Computed values

Crystal, Space group, Method, Result
AcLuSe3, Cmcm, GGA-PBEsol, harmonic mean of the directional hole effective masses 0.384 m₀; shear modulus (VRH average) 33.16 GPa; E_Hill 85.18 GPa; Poisson's ratio (Voigt–Reuss–Hill average) 0.284; polycrystalline longitudinal sound velocity 3.738 km s⁻¹
PbZn3Se2Te2, Amm2, BLYP, harmonic mean of the directional hole effective masses 0.613 m₀